Computed values

Formula; System; Functional; Net spin on all the B atoms [electrons]; Net spin on all the N atoms [electrons]; Net spin on all the Ti atoms [electrons]
cubic boron nitride; substitutional Ti on the B site, 0 charge state, electron spin 1/2, approximately tetragonal (D_2d) center; DD-PBE0 on HSE06 geometries; 0.08; 0.08; 0.84